NiCoTe3 [I41/amd] / r2SCAN+rVV10 / density: 7.60 g/cm³ / energy above competing phases: 15 meV/atom / cohesive energy: 3.68 eV/atom / states at Fermi level: 0.44 per eV per atom
CuFeO5As [C2/c] / DFT-r2SCAN / theoretical band gap: 1.3 eV
U3Si [C2/m] / DFT-r2SCAN / shear modulus: 69 GPa / Young's modulus: 175 GPa; vs measured: U3Si (D0c type, I4/mcm): Young's modulus = 153.96 GPa
Sc2MoN4 [Fd-3m] / DFT-r2SCAN / net magnetic moment: 0.0 μB/atom
Ti2RuO [Cmcm] / DFT-r2SCAN / formation energy: -1.7 eV/atom
IrNiY [Imma] / DFT-r2SCAN / volume: 16 Å³/atom
GaIr2Os2Mn7 [I-4m2] / r2SCAN with spin-orbit coupling in second variation / orbital moment of the most magnetic atom in r2SCAN: 0.044 μB
ordered InTe0.5Se0.5 [P-6m2] / DFT-HSE06 / theoretical band gap: 0.7 eV
potassium metagallate [I-42d] / DFT-HSE06 / theoretical band gap: 4.8 eV
Fe9P [P63/mmc] / DFT-r2SCAN / formation energy: -0.1 eV/atom
Zn2FeScO5 [C2/m] / r2SCAN+U / volume: 12 Å³/atom
NbZnF6 [P42nm] / DFT-r2SCAN / volume: 14 Å³/atom